Within DFT-r2SCAN, BaNb2O4 (barium niobium oxide) [P2_12_12_1, no. 19] is found to have a density of 6.42 g/cm³, an energy above competing phases of 44 meV/atom and a cohesive energy of 6.60 eV/atom.
Mg3MnBe2Al3 [P-62m] was studied in DFT-PBEsol, where its volume equals 15.9 Å³/atom.
Ti33GeSi14 [F222, no. 22] was studied in DFT-r2SCAN, where its bulk modulus equals 132 GPa.
Within r²SCAN+rVV10, Pd2Te7 [R-3] is found to have an exfoliation energy of 32.9 meV/Å² and an exfoliation energy without the dispersion term of 15.3 meV/Å².
TiNiSi-type NiMnSi was studied in DFT-r2SCAN, where its bulk modulus equals 156 GPa.
Within DFT-HSE06, Cu2Sr8Li2NaSi4Cl5 [R-3m, no. 166] is found to have a calculated band gap of 0.34 eV.
Within r²SCAN+rVV10, LaNbO4 [P2/c] (face: (0 1 0), rich: Nb) is found to have a surface energy of the lowest termination of (010) at the Nb-rich limit of 0.84 J/m².
Zr3Ta2Sn3 intermetallic [P6_3/mcm, no. 193] was studied in DFT-r2SCAN, where its formation energy equals -0.42 eV/atom.
ZrSnO3 (zirconium tin oxide) [P2_1/c, no. 14] was studied in G0W0@r²SCAN, before the exciton, where its calculated band gap by G0W0, before the exciton equals 3.51 eV.
Within DFT-HSE06, Tl2SrTe2 (thallium strontium telluride) [R-3m, no. 166] is found to have a calculated least direct gap of 1.91 eV and a calculated band gap with spin-orbit coupling of 1.28 eV.
Y2S3 (yttrium sulfide) [Pnma, no. 62] was studied in DFT-r2SCAN, where its formation energy equals -2.39 eV/atom. In experiments on Y2S3 (P21/m), the formation enthalpy is -1180 kJ/mol, or -2.446 eV/atom (298 K).
Within DFT-r2SCAN, the (001) ZrHf2CN2 surface [P4/nmm, no. 129] (slab: large) is found to have an adsorption energy of CO by r2SCAN of -0.80 eV.
Within r²SCAN+rVV10, Sc2ZrTe4 [Cmmm] is found to have a magnetic moment of 0.00 μB/atom.
Cs3Al11O18 [P-3m1] was studied in r²SCAN+rVV10, where its formation energy equals -3.12 eV/atom.
Ni2B (dinickel boride) [Fddd, no. 70] was studied in DFT-r2SCAN, where its shear modulus equals 107 GPa and its Young's modulus equals 285 GPa.
Within DFT-r2SCAN, K2SrBr4 (potassium strontium bromide) [Pbam, no. 55] is found to have a magnetic moment of 0.00 μB/atom.
Pb11In6SnTe12I6 [P2] was studied in r²SCAN+rVV10, where its magnetic moment equals 0.00 μB/atom.
the (110) ReNb7Ta7IrO40 surface [Cm, no. 8] was studied in DFT-r2SCAN (remark: may be polar), where its surface energy equals 1.03 J/m2.
AlLaCaSiN4 [I-4, no. 82] was studied in DFT-HSE06, where its volume equals 12.9 Å³/atom.
CsLiMg2O3 (cesium lithium magnesium oxide) [Ama2, no. 40] was studied in DFT-r2SCAN, where its density equals 3.87 g/cm³, its energy above competing phases equals 74 meV/atom and its cohesive energy equals 4.32 eV/atom.
the (20-1) Ca9Ge2S8 surface [P2, no. 3] was studied in DFT-r2SCAN, where its ionization potential equals 3.25 eV.
The (11-22) surface plane of YZrRe3Os intermetallic [P6_3mc, no. 186] was studied in DFT-r2SCAN, where its surface energy equals 2.69 J/m2.
Within DFT-r2SCAN, HfTa8Al intermetallic [C2/m, no. 12] is found to have a magnetic moment of 0.00 μB/atom.
The Ca_La defect in CsLaCdTe3 (cesium lanthanum cadmium telluride) [Cmcm, no. 63] was studied in DFT-r2SCAN, where its width of the defect's emission band at half its height, at 300 K equals 0.49 eV and its defect's Huang-Rhys factor equals 71.4.
ordered BeTe0.25Se0.75 [Pmn2_1, no. 31] was studied in DFT-r2SCAN, where its calculated band gap equals 3.33 eV.
Within DFT-r2SCAN, the (10-11) hR24-tungsten triboride surface [R-3m, no. 166] is found to have a surface energy of 2.89 J/m2.
SrCu16Be7SnSi7Te32 [Cmm2] was studied in HSEsol, where its density equals 5.71 g/cm³ and its energy above competing phases equals 36 meV/atom.
AgV2F7 (silver vanadium fluoride) [P-1, no. 2] was studied in DFT-r2SCAN, where its largest atomic moment equals 1.58 μB, its magnetisation equals 0.32 T and its lead of parallel spins over the best other order equals 4 meV per magnetic atom.
RbNbTe2 (rubidium niobium telluride) [P6_3/mmc, no. 194] was studied in r²SCAN+rVV10, where its bulk modulus equals 48 GPa.
Within DFT-r2SCAN, the (116) surface of Ta2O5 [I-4m2] is found to have a surface energy of 1.33 J/m2.
Within DFT-r2SCAN, La15RbGe6Te12 [P-31m, no. 162] is found to have a bulk modulus of 24 GPa.
Within DFT-r2SCAN, the (010) Lu3As5O12 surface [P1, no. 1] (remark: may be polar) is found to have a surface energy of 0.83 J/m2.